Calculated properties

Calculations on M-type lutetium tantalate (+2% equibiaxial strain in (100), other strain components zero) with HSE06 yield a nearest-neighbor distance averaged over all atoms of 1.961 angstrom, a minimum first-shell distance around Ta of 1.866 angstrom and a longest Ta–X distance (X = first-shell neighbor) of 1.949 angstrom.